DFT results

MnCuP2S6 in C2 / r²SCAN+rVV10 / cell volume per atom 19.7 Å^3/atom
VBaNaS4 in I-4 / DFT (PBE) / cell volume per atom 27.5 Å^3/atom
ordered Cs0.5Li1.5CdSe2 in P3m1 / DFT (r2SCAN) / ρ 4.57 g/cm^3 / formation energy ΔEcp relative to the most competing phases 59 meV per atom / atomization energy per atom 2.92 eV atom⁻¹
Ni3MnN in Pm-3m, transition: Curie / PBE linear response / Weiss temperature from linear-response exchange parameters 166 K
RhSb in P63/mmc / DFT (r2SCAN) / ρ 9.74 g/cm^3 / formation energy ΔEcp relative to the most competing phases 8 meV per atom / atomization energy per atom 4.51 eV atom⁻¹ / density of states at the Fermi energy 0.43 per eV per atom [measured: RhSb (Pnma): density = 10.27 g/cm³ (X-ray)]
BiLa3 in Pm-3m / DFT (PBE) / cell volume per atom 32.8 Å^3/atom
AlAuZr in F-43m / DFT (r2SCAN) / formation energy -0.66 eV atom⁻¹
Ca2AgSi3 in Fmmm / DFT (r2SCAN) / formation energy -0.52 eV atom⁻¹
Li2Ba2TeO6 in R-3m / hybrid DFT (HSE06) / formation energy ΔEcp relative to the most competing phases 2 meV per atom
Cr2Mn2NiSe6 in R-3 / DFT (r2SCAN) / cell volume per atom 19.6 Å^3/atom
IrCuAu2Be2 in P4/mmm / DFT (r2SCAN) / magnetic moment 0.00 μB per atom
GaNi4Si in Pmn21 / DFT (PBEsol) / cell volume per atom 10.9 Å^3/atom
Cu2ZnSiS4 in Pc / hybrid DFT (HSE06) / calculated VBM–CBM gap 3.06 eV [measured: Cu2ZnSiS4 (orthorhombic, wurtzite-derived, Pmn21): band gap = 2.94 eV]
UO3 (uranium trioxide) in Fm-3m / DFT (r2SCAN) / ρ 12.30 g/cm^3 / atomization energy per atom 6.02 eV atom⁻¹ [measured: UO3 (orthorhombic): density = 7.29 g/cm³ (printed as relative density)]
ordered CoAs0.75P2.25 in R3 / DFT (r2SCAN) / magnetic moment 0.00 μB per atom
anti-Ruddlesden-Popper Na4OI2 / DFT (r2SCAN) / ρ 3.50 g/cm^3 / formation energy ΔEcp relative to the most competing phases -7 meV per atom / atomization energy per atom 2.84 eV atom⁻¹
PbNiF6 in R-3 / DFT (r2SCAN) / calculated VBM–CBM gap 1.13 eV
NbO2I in Pnma / r²SCAN+rVV10 / formation energy -2.23 eV atom⁻¹
Mn2Fe3F15 in C2 / r²SCAN+U / energy of the lowest non-ferromagnetic order relative to the ferromagnetic state -79 meV per magnetic atom
Pd3S4Cl2 in C2/m / r²SCAN+rVV10 / cell volume per atom 20.1 Å^3/atom
Na2CuCdF7 in Imma / hybrid DFT (HSE06) / largest atom-resolved magnetic moment 1.29 μB / spontaneous magnetization 0.00 T / energy of the lowest non-ferromagnetic order relative to the ferromagnetic state -120 meV per magnetic atom
NiAs-type RhBi in P63/mmc / DFT (r2SCAN) / ρ 12.30 g/cm^3 / formation energy ΔEcp relative to the most competing phases -23 meV per atom / atomization energy per atom 4.03 eV atom⁻¹ / density of states at the Fermi energy 0.60 per eV per atom [measured: density = 12.65 g/cm³ (pycnometric)]
double perovskite TaPrBa2O6 in C2/m / DFT (r2SCAN) / cell volume per atom 16.0 Å^3/atom
AuFeLi2As2 in P-4m2 / hybrid DFT (HSE06) / calculated VBM–CBM gap 0.15 eV